First-principles data

nitrogen vacancy near the Si3N4/Si(001) interface, 2.3 Å inside amorphous Si3N4 from interface 2, site with 3 bonds to Si, EF set at EV of Si, exchange with N2 molecules by r2SCAN meta-GGA (remark: one site in one model; includes a wider rearrangement of the stack; not checked against measurements) → formation energy of the defect with charge q = +1 3.11 eV
single interstitial Y atom in a-Al2O3, total charge +3, EF halfway between the band edges, sample mean over cells with the metal at each cell's lowest-energy site by HSE06 on r²SCAN geometries (remark: not checked against measurements; a learned potential made the glass; the glass settled further in some cells) → solution energy referenced to the isolated Y atom -8.51 eV
reaction in which the F⁻ anion, accompanied by the NH4⁺ cation, splits the Si–C bond of Si(OH)3–CH3 (a cluster model of a low-dielectric-constant organosilicate) in water, 3 further explicit waters, etchant at 1 mol/L, its parts already together, an alternative to the lowest path found, dissociative path by ωB97M-V/SMD//B3LYP-D4 (remark: this method missed its lab check; rough, as a constrained structure stands in for a saddle) → ΔG‡ at 25 °C (maximum rise in G from the reactants or any prior minimum) 196.9 kJ mol⁻¹
orthorhombic zirconium disilicide (ZrSi2) (space group Cmcm, #63), (1 1 1)-oriented surface, outer planes as cut: Si2/Si/Zr/Zr at depths of 0.0/0.8/0.9/1.7 Å, axes: 3.7 × 14.8 × 3.7 Å by r²SCAN+rVV10//rev-vdW-DF2 (remark: not checked against measurements) → workfunction 4.56 eV; vs measured: ZrSi2 (Cmcm): work function 3.95 eV
the gas-phase dissociative ionization e⁻ + n-C5H12 → CH3CHCH2CH2CH3 + H⁺ + 2 e⁻, parent molecule: pentane by ωB97M-V//ωB97X-D3(BJ) → 0 K thermochemical threshold energy 17.61 eV
α-cristobalite SiO2(101) with single silanols (one OH per surface Si) at 4.9 per nm², reaction O-MoCl4* + H2 → O-MoHCl3* + HCl (co-reactant's ligand exchange; following O-H* + MoCl5 → O-MoCl4* + HCl; the grafted Mo is bonded to one O of the surface), surface cell area 1.63 nm² by rev-vdW-DF2//r²SCAN+rVV10 (remark: r2SCAN+rVV10 missed its lab check on barriers) → energy barrier measured from the adsorbed state 0.99 eV, ΔE‡ measured from the infinitely separated reactants 0.91 eV, reverse barrier from the adsorbed products 0.23 eV, overall reaction barrier, maximum energy rise from any state to a subsequent state, including product desorption 1.03 eV
oxygen-deficient Ba-doped rutile TiO2 (1 Ti-site Ba and 1 O vacancy in 8 f.u.), most stable ordering identified (Cm), optimized at zero stress, undistorted rutile axes labeled so that a ≤ b by DFT-LDA (remark: not checked against measurements; the rutile cell is partly reconstructed) → lattice constant a 4.994 Å, cell length b 4.994 Å, cell parameter along the c axis 2.955 Å, formula-unit volume 35.98 Å^3, maximum absolute deviation of the lattice angles α, β, γ from 90° 12.3 degrees
gaseous BOBr, name: bromooxoboron by ωB97X-D3(BJ) → charge on the B atom from Hirshfeld population analysis (HPA) 0.28 e, charge on the O atom from Hirshfeld population analysis (HPA) -0.36 e, charge on the Br atom from Hirshfeld population analysis (HPA) 0.07 e
the reactant complex of the gas-phase reaction Ru(C6H6)(chd) + Si(O)(OSiH3)3 → Ru(cyclo[CH2CHCHCHCHCH])(C6H6) + Si(OH)(OSiH3)3, doublet; second reactant: a molecular model of a non-bridging oxygen, which is an Si-O radical; surface modeled: silica; chd: 1,3-cyclohexadiene by PBE0-D3(BJ)//ωB97X-D3(BJ) (remark: not checked against measurements) → enthalpy relative to the separated reactants at 298 K -199.1 kJ mol⁻¹
reaction ScCp3* → Sc(cyclo[CCHCHCHCH])Cp2* + H* on Al/Sc-terminated Al3Sc(111) by r²SCAN+rVV10//rev-vdW-DF2 (remark: the same calculation in rev-vdW-DF2 missed its lab check; a lower path, on which other bonds change too, may exist) → activation barrier relative to the adsorbed reactant 1.09 eV, transition-state energy relative to the gas-phase reactant -0.38 eV
reduced-density amorphous InGaZnO4 (ρ = 4.75 g cm⁻³), O atom (bonded to 2 In and 1 Ga; 3.31 Å from the defect) at interstitial H (charge -1; as a hydroxyl; nearest metals In at 2.6 Å, Zn at 2.7 Å, In at 2.7 Å, Ga at 3.0 Å and Ga at 3.1 Å) by LAK on r²SCAN geometries (remark: such values missed their lab check; a learned potential made the glass; metals trap two of the electrons, and in HSE06 such forms are almost never as stable as charge +1) → ¹⁷O QCC (C_Q) 5.02 MHz
Si(CH3)3(N(CH3)2) adsorbed on W(110) by detailed balance with unit sticking on r²SCAN+rVV10//rev-vdW-DF2 (remark: the same calculation in rev-vdW-DF2 missed its lab check on binding energies) → log10 of the rate constant for desorption in s⁻¹ at 200 °C 4.3, log10 of the rate constant for desorption in s⁻¹ at 300 °C 6.8, log10 of the rate constant for desorption in s⁻¹ at 400 °C 8.5